Calculated properties

cubic hafnium(IV) carbide (HfC) in Fm-3m, #225, under [100] uniaxial tensile stress | r2SCAN meta-GGA | Young's modulus E in the linear elastic regime: 496 GPa
wurtzite aluminium nitride in P63mc, #186, Ge-vacancy pair (GeAl–VAl), charge 0, spin 1, about C1 symmetry, nucleus: Al with 4 N at 1.87 to 1.91 Å, 4.6 Å from the atom with the most spin | HSE06 hybrid DFT (remark: the isotropic part lacks core polarization) | isotropic hyperfine parameter a for ²⁷Al: -14.0 MHz | ²⁷Al anisotropic hyperfine constant b (A∥ = a + 2b): 0.52 MHz
amorphous In-Ga-Zn oxide (In:Ga:Zn = 1:1:2), O atom (of a hydroxyl; neighbours Zn at 2.10 Å (which has 4 O), In at 2.18 Å (6 O), In at 2.35 Å (5 O); H at 0.996 Å; 1.0 Å from the defect) at interstitial H (charge +1; as a hydroxyl; nearest metals Zn at 2.2 Å, Zn at 2.5 Å, In at 2.6 Å, In at 2.8 Å and In at 2.8 Å) | r²SCAN with a full core hole (remark: such values missed their lab check; a learned potential made the glass) | O K-edge NEXAFS onset shift referenced to the same atom without the defect: 1.70 eV | O K-edge XAS centroid shift vs. the same atom in the defect-free structure: 0.82 eV
InGaZnO4 (amorphous), H atom (neighbours Ga at 1.68 Å (which has 4 O), Zn at 1.75 Å (3 O); nearest O at 2.52 and 2.63 Å) at an O vacancy holding one H (charge -1; as H on metal; the missing O was bonded to 1 In, 2 Ga and 1 Zn; nearest metals Zn at 1.9 Å, Ga at 1.9 Å, In at 2.5 Å, Ga at 2.9 Å and Ga at 3.1 Å) | HSE06 on r²SCAN geometries (remark: such values missed their lab check, which had only other elements; a learned potential made the glass; it may ionize in a larger cell; metals trap two of the electrons, and in HSE06 such forms are almost never as stable as charge +1; includes a lasting rearrangement of the glass) | C_Q(²H): 0.080 MHz | quadrupolar asymmetry: 0.23
ferroelectric orthorhombic hafnium(IV) oxide, F-vacancy pair (FO–VO), charge 0, spin 1/2, on the O site with 3 Hf at a mean 2.10 Å and the O site with 4 Hf at a mean 2.18 Å, about C1 symmetry, nucleus: Hf with 7 O at 2.03 to 2.26 Å, 5.9 Å from the atom with the most spin | HSE06 hybrid DFT (remark: hardly checked against measurements for such a metal; the electron may be partly the host's own; the orbital term is left out, and may be large; the isotropic part lacks core polarization) | ¹⁷⁷Hf Fermi contact hyperfine interaction: 9.14 MHz | dipolar ¹⁷⁷Hf hyperfine coupling constant T (A∥ = a_iso + 2T): 0.41 MHz
amorphous Si3N4 with F and NH surface densities of 4.3 and 4.3 nm⁻², respectively, etch step (*N)3SiF + H(g) → (*N)2SiF• + *NH (H• breaking the Si-N back bond, from the N side), Si site with starting neighbours F 1.58 Å, N 1.73 Å, N 1.77 Å, N 1.80 Å, the 1.73 Å bond being cleaved, cell area 1.16 nm² | r²SCAN+rVV10 (remark: its edge-sharing tetrahedra may be unusually reactive; one patch of a glass that a learned potential made; one site of one small amorphous model; other bonds change too; the surface is metastable, as it has a lower form) | change in zero-point energy from the separated reactants to the product: 0.29 eV
surface-fluorinated monoclinic ZrO2(-111) (F coverage: 18.0 atoms/nm²), reaction Zr(THF)* + 4 F* → Zr vacancy + ZrF4(THF)(g) at a top Zr atom (originally bonded to 6 F; already out on the surface, 6.4 Å from its lattice site), on a reconstructed surface, cell area 1.33 nm² | rev-vdW-DF2//r²SCAN+rVV10 (remark: not checked against measurements; includes a rearrangement of the surface; the surface has many rebuilt forms, and lower ones may exist; the surface is metastable, as it has a lower form) | energy cost of releasing the etch product from the surface into the gas phase: 2.48 eV
polar orthorhombic (Pca21) HfO2 with Y on 6.25% of the cation sites and compensating vacancies on 1.56% of the O sites, (001) film at 0% biaxial strain, one quasi-random Hf30Y2O63 cell, uniform polarization reversal through the tetragonal structure | r2SCAN meta-GGA (remark: the same calculation in r2SCAN+rVV10 missed its lab check; the tetragonal structure is no minimum here, so the path may pass by others; real films switch at far lower fields) | theoretical intrinsic coercivity from the steepest slope of the polarization-reversal path, forward: 14.5 MV/cm | intrinsic Ec from the steepest slope of the path (backward): 12.6 MV/cm
Al2O3 on Si(001), O vacancy (charge +2; 4.3 Å into the amorphous Al2O3 from the interface; nearest its centre are O at 1.4 Å, Al at 1.9 Å and Al at 2.0 Å) in a stack | PBEsol on HSE06 geometries (remark: atoms' shifts narrowly missed their lab check; one small model of the interface; includes a wider rearrangement of the stack; an unsure alignment) | defect-induced Al 2p BE shift in the initial-state approximation (one atom, 2.6 Å from the defect center): 0.09 eV | defect-induced O 1s core-level binding energy shift (initial-state approximation, single atom at 2.7 Å from the defect centre, lower-valued of 2 groups there): 0.10 eV | initial-state contribution to the defect-induced O 1s binding-energy shift ΔEB of an individual atom 2.7 Å from the defect center (algebraically higher of 2 distinct shifts at that distance): 0.40 eV | defect-induced Al 2p core-level binding energy shift (initial-state approximation, single atom at 2.8 Å from the defect centre, lower-valued of 2 groups there): 0.75 eV | initial-state contribution to the defect-induced Al 2p binding-energy shift ΔEB of an individual atom 2.8 Å from the defect center (algebraically higher of 2 distinct shifts at that distance): 1.07 eV | defect-induced O 1s core-level binding energy shift (initial-state approximation, single atom at 3.1 Å from the defect centre, lower-valued of 2 groups there): 0.65 eV
borophosphosilicate glass (BPSG) with 3 B and 2 P atoms per 14 Si atoms (Si28B6P4O75 cell), reaction B-O + HBr → B-Br + H-O of one molecule with one B-O bond, local geometry of one site picked for a low-energy final state: 1.35 Å bond from the attacked B (3 O ligands) to the leaving O (bound to 1 B and 1 Si, 134° apart) | r²SCAN+rVV10 (remark: barely checked against measurements; the glass is a bond-switching model; probably about 0.2 eV too low, to judge by coupled cluster on molecules; the attacked bond doesn't fully break) | ΔE‡ (relative to the separated gas molecule and glass): 0.75 eV | E_act with respect to the molecule's most favorable state next to the bond: 0.63 eV
amorphous phase of La2Si2O7, reaction Si-O + NH3 → Si-NH2 + H-O of one molecule with one Si-O bond, one representative 1.71 Å bond, the attacked silicon having 4 O neighbours and the leaving O having 2 Si and 1 La neighbours at 88° and 127° from the bond, pre-reaction complex | r²SCAN+rVV10 (remark: a learned potential made the glass; other bonds change too) | atoms-in-molecules (AIM) charge on the Si undergoing attack: 3.19 e | net Bader charge on the departing O: -1.65 e | partial charge (Bader) on the molecule's N: -1.34 e | Bader charge on the transferred H atom: 0.46 e
hexagonal boron nitride, O-O pair (ON–ON), at the measured lattice, charge +1, spin 1/2, about Cs symmetry, nucleus: N with 3 B at 1.42 to 1.46 Å, 2.89 Å from the atom with the most spin, mean of 2 alike | DD-PBE0 on HSE06 geometries | a_iso(¹⁴N): 0.29 MHz | ¹⁴N anisotropic hyperfine constant b (A∥ = a + 2b): -0.13 MHz | quadrupolar coupling constant CQ for nitrogen-14: 0.33 MHz | Voronoi spin population of the atom: 0.003 electrons
In-Ga-Zn oxide (amorphous, 3:2:1 metal atomic ratio), O atom (bonded to 1 In and 2 Ga; 2.78 Å from the defect) at interstitial H (charge -1; as H on metal; nearest metals Ga at 1.5 Å, In at 2.3 Å, Ga at 3.4 Å, Ga at 3.7 Å and Zn at 3.8 Å) | LAK on r²SCAN geometries (remark: such values missed their lab check; a learned potential made the glass; usually not the lowest form at this charge; includes a lasting rearrangement of the glass) | NQCC C_Q for ¹⁷O: 3.91 MHz
trigonal tantalum heminitride (Ta2N) in P-31m, #162, interstitial S (S_i) diffusion, stable site: S in place of N, N pushed out, slowest path, the [001] direction | r²SCAN+rVV10 + harmonic transition-state theory on rescaled r²SCAN geometries and vibrations (remark: not checked against measurements; the lowest interstitial has a host atom off its site, which may take a high barrier to reach; in the undisturbed crystal it would dissolve less, bind to vacancies more strongly and perhaps move faster; one saddle of the network is mostly a move of host atoms, with an assumed prefactor; most of the impurity would be trapped at vacancies, so a measured diffusivity would be lower; reaching this path from the most stable site may cost more) | log₁₀[D(100 °C)/(m² s⁻¹)]: -48.8 | log₁₀[D(400 °C)/(m² s⁻¹)]: -29.8 | log₁₀[D(800 °C)/(m² s⁻¹)]: -21.1 | Arrhenius activation energy Ea of diffusion at 400 °C: 3.14 eV | log₁₀ of the diffusivity prefactor in m²/s at 400 °C: -6.3
perovskite modification of KTaO3, R-3m film in (111) orientation, strained -2% along both in-plane directions, a ≤ b ≤ c in the pseudocubic basis | DFT (PBEsol) (remark: the same calculation in PBEsol on the r2SCAN+rVV10 structure missed its lab check) | aa component of the electronic dielectric tensor: 5.43 | high-frequency dielectric constant along b: 5.43 | high-frequency dielectric constant along c: 5.43
CCHCHCHCCHCHC* dissociation into CHCHCCHCHC* and CHC* on Pt(111) | rev-vdW-DF2 (remark: this method missed its lab check) | energy barrier for the surface reaction from the adsorbed initial state: 1.34 eV
single interstitial Pt atom in a-TaB2, relaxed from the largest voids, site-averaged | RPBE on r²SCAN geometries (remark: not checked against measurements; a learned potential made the glass) | solution energy referenced to bulk Pt: 0.46 eV
β-Ga2O3 in C2/m, Li on Ga's site next to a vacancy of O, charge +2, spin 1, on the Ga site with 4 O at a mean 1.84 Å and the O site with 3 Ga at a mean 1.91 Å, about Cs symmetry, nucleus: Li with 3 O at 1.76 to 1.84 Å, part of the defect, 1.84 Å from the atom with the most spin | HSE06 hybrid DFT | ⁷Li isotropic hyperfine coupling constant: -4.76 MHz | axial component b of the ⁷Li hyperfine tensor (A∥ = A_iso + 2b): 1.88 MHz | ⁷Li quadrupolar coupling constant CQ: -0.40 MHz | η_EFG: 0.56 | Voronoi spin population of the atom: -0.006 electrons | s-projected spin magnetization within the atom's PAW sphere: -0.001 electrons
EtOH adsorbed on fluorinated bixbyite Y2O3(111), with 9.3 F per nm², molecularly adsorbed at 0.52 per nm² | r²SCAN+rVV10 (remark: not checked against measurements; one of several forms of this termination) | ΔE_ads (negative means binding): -1.05 eV
Zn adatom on Ir(111) | DFT (PBEsol) (remark: the same calculation in r2SCAN+rVV10 missed its lab check on barriers) | lowest hopping diffusion barrier: 0.137 eV
amorphous indium zinc oxide with an atomic In:Zn ratio of 1:2, Zn atom (bonded to 4 O; 3.69 Å from the defect) at an O vacancy (charge +2; the missing O was bonded to 2 In and 2 Zn; nearest metals Zn at 2.3 Å, Zn at 2.3 Å, In at 2.7 Å, In at 3.0 Å and Zn at 3.0 Å) | r2SCAN meta-GGA (remark: such values missed their lab check; a learned potential made the glass) | ⁶⁷Zn quadrupole coupling constant (C_Q): 14.5 MHz | quadrupolar asymmetry: 0.47
polar Pca2_1 ZrO2(111) slab between the (0001) faces of two ruthenium electrodes shorted together, 6 cation planes thick, hcp Ru strained to fit the film, abrupt single-domain model, polarization counted from cubic fluorite, with 1/2 F added for each outermost cation at its top interface, polarized toward the top interface | LDA on r²SCAN+rVV10 geometries (remark: not checked against measurements; the film became distorted at an interface; includes any change in the interface's reconstruction) | energy change from the stoichiometric interface (relative to F2 at 0 K, uncorrected): -3.76 eV per F added
In-Ga-Zn oxide (amorphous, 4:2:3 metal atomic ratio), O atom (bonded to 3 In and 1 Zn; 2.67 Å from the defect) at an O vacancy with one H 3.4 Å away (charge -1; as H on metal; the missing O was bonded to 1 In, 1 Ga and 2 Zn; the metals nearest to the vacant site are In at 1.4 Å, In at 2.1 Å, In at 2.1 Å, Zn at 3.0 Å and Ga at 3.4 Å) | LAK on r²SCAN geometries (remark: such values missed their lab check; a learned potential made the glass; metals trap two of the electrons, and in HSE06 such forms are almost never as stable as charge +1) | NQCC C_Q for ¹⁷O: 2.92 MHz
bare hexagonal La2O3(0001), ordered monolayer of C6H6O (R-OH → RO* + H*, R = phenyl, H* on a surface anion), coverage 3.74 molecules nm⁻², 2 per surface cell | rev-vdW-DF2 (remark: not checked against measurements; includes a rearrangement of the surface) | monolayer formation energy per molecule from the uncoated substrate and the vapor (negative values favorable): -1.79 eV | monolayer formation energy per unit area from the uncoated surface and the gas (negative if favourable): -6.7 eV/nm²